1. 4H-Si (P63/mmc, hexagonal): B3LYP calculated direct band gap 2.632 eV; vs experiment: Si (Fd-3m): smallest direct gap 3.4 eV (298 K, at Γ)
2. Zn3In2S6 (P3m1, trigonal), +1.2% isotropic strain within the (0001) plane: PBE+D3(BJ) strain perpendicular to the (0001) plane -1.008 %